compound & case & method & remark & energy of the transition state with respect to the neutral site plus free HF [eV] \\
\hline
regular Al-O bond near the a-Al2O3/a-SiO2 interface & 0.6 Å into the amorphous Al2O3 from interface 1, total charge 0, reaction: among the atoms of Al-O + HF, a step that breaks Al-O, Al-O, Al-F and O-H and forms Al-F, Al-F, O-H and O-H & HISS & one path at one site in one model; a more direct path may be much lower; not checked against measurements & 1.52 \\